According to r2SCAN+rVV10, As2Cs2Rb2Zn (space group R-3m, No. 166) has a distance to the next valence band of 0.28 eV. According to r2SCAN+rVV10, ZnPo (space group P63mc) has a distance to the next valence band of 0.00 eV. At the r2SCAN+rVV10 level, Pb3Se4Sr (space group I4/mmm, No. 139) shows a distance to the next valence band of 0.25 eV. At the r2SCAN+rVV10 level, vacancy-ordered double perovskite Cl6Rb2Zr (space group Fm-3m, No. 225) shows a distance to the next valence band of 0.00 eV. At the DFT-r2SCAN level, dolomite-type B2O6SnSr (space group R-3, No. 148) shows a distance to the next valence band of 0.08 eV. At the DFT-r2SCAN level, PbMgCr2O8 (space group P-3m1) shows a distance to the next valence band of 0.12 eV. According to DFT-r2SCAN, ZnMo2O7 (space group P21) has a distance to the next valence band of 0.00 eV. At the r2SCAN+rVV10 level, C5H4O2 (space group Pna2_1, No. 33) shows a distance to the next valence band of 0.00 eV. At the r2SCAN+rVV10 level, K2PdTe2 (space group Immm) shows a distance to the next valence band of 0.14 eV. At the r2SCAN+rVV10 level, CeCs2Na2Se4 (space group C2/m, No. 12) shows a distance to the next valence band of 0.04 eV. According to r2SCAN+rVV10, C34H26F2N10O4Pd (space group P-1, No. 2) has a distance to the next valence band of 0.17 eV. At the DFT-r2SCAN level, Ca2GaGeN (space group P2_1/m, No. 11) shows a distance to the next valence band of 0.62 eV. According to r2SCAN+rVV10, Ag2Ba2S2Se (space group C2/m, No. 12) has a distance to the next valence band of 0.01 eV. At the r2SCAN+rVV10 level, Cl6CsPbTb (space group P312, No. 149) shows a distance to the next valence band of 0.77 eV. At the DFT-r2SCAN level, Ac2H4S2Sr (space group I4/mmm, No. 139) shows a distance to the next valence band of 0.83 eV. At the r2SCAN+rVV10 level, C24H20CdN10O6 (space group P-1, No. 2) shows a distance to the next valence band of 0.47 eV. At the r2SCAN+rVV10 level, C15H10BrClO3 (space group P-1, No. 2) shows a distance to the next valence band of 0.05 eV. According to DFT-r2SCAN, Na4Pa3NbN8 (space group R-3m) has a distance to the next valence band of 0.00 eV. According to DFT-r2SCAN, Na8PbO6 (space group R-3) has a distance to the next valence band of 0.00 eV. At the DFT-r2SCAN level, CsMgPdF5 (space group Imma) shows a distance to the next valence band of 0.92 eV. At the r2SCAN+rVV10 level, Mg4Te3Se (space group P-4m2) shows a distance to the next valence band of 0.00 eV. According to r2SCAN+rVV10, Cs3NbOS3 (space group R3m, No. 160) has a distance to the next valence band of 0.17 eV. According to DFT-r2SCAN, FrGeF5 (space group Imma) has a distance to the next valence band of 0.00 eV. At the DFT-r2SCAN level, CaCd3O4 (space group Cmmm, No. 65) shows a distance to the next valence band of 0.05 eV.